crystal & symmetry & theory & remark & result \\
\hline
BaAgBiSe$_3$ & No. 11 & r²SCAN+rVV10 & - & net magnetization 0.00 μB per atom \\
MoGe & No. 198 & r²SCAN & - & bulk modulus 201 GPa \\
RbPbF3 & R3c & HSE06 with spin-orbit coupling & - & single-axis share of the spin texture at the conduction band minimum in HSE06 50 %; HSE06 spin-splitting energy ΔE at the CBM 385 meV; E$_g$ (HSE06+SOC) 4.62 eV; fraction of the valence-band-edge spin texture along a single axis (HSE06) 50 %; spin splitting at the top of the valence band with the HSE06 hybrid functional 25 meV; linear-in-k spin-splitting parameter of the valence band edge from HSE06 0.31 eV Å \\
MgTi2Ta2O10 & P42/mnm & HSE & - & average volume per atom 10.9 A^3/atom \\
Hf$_2$SnO$_2$ & No. 139 & r²SCAN, with independent particles & - & 365 nm k value of the film 2.10; Re(ñ) of the film at 365 nm 3.14 \\
V2O5 & P4/nmm & G0W0 from r²SCAN, with spin-orbit coupling where it matters, averaged at 300 K, over all directions & - & mean effective mass of conduction electrons from one-shot GW 1.75 m_0 \\
Sc4AsSe3 & P-3m1 & GGA-PBEsol & - & crystal density 5.16 g/cm3; signed distance to the hull of all other phases (positive above) -2 meV atom⁻¹; density of states at the Fermi energy 0.42 per eV per atom \\
VMn$_5$Al$_2$Si$_{10}$ & No. 3 & r²SCAN & - & bulk modulus 162 GPa \\
Y$_3$C$_2$S & No. 194 & GGA-PBEsol & - & ΔH$_f$ -0.88 eV/atom \\
Co$_2$PdSn$_4$ & No. 166 & GGA-PBEsol & - & bulk modulus 121 GPa \\
CoPt$_3$ & No. 65 & r²SCAN & - & calculated E$_{gap}$ 0.00 eV \\
Mg$_5$ZrTa$_2$N$_8$ & No. 2 & r²SCAN & without LO-TO splitting & highest phonon wavenumber at q = 0 (without LO–TO splitting) 768 1/cm \\
ScNb$_3$N$_3$ & No. 221 & r²SCAN & - & crystal density 7.21 g/cm3; signed distance to the hull of all other phases (positive above) 110 meV atom⁻¹; cohesion energy 6.80 eV/atom; density of states at the Fermi energy 0.32 per eV per atom \\
SrSc$_2$S$_4$ & No. 62 & r²SCAN+rVV10 with independent particles and HSE06's gap, at 589 nm & - & double refraction at 589 nm (if that is longer than the direct-gap wavelength) 0.101; real part of the refractive index at 589 nm (provided the direct gap exceeds the photon energy) 2.69 \\
Ta$_2$Mo$_4$C$_3$N$_3$ & No. 25 & r²SCAN & - & ΔH$_f$ -0.64 eV/atom \\
LiGe & No. 63 & r²SCAN & - & net magnetization 0.00 μB per atom \\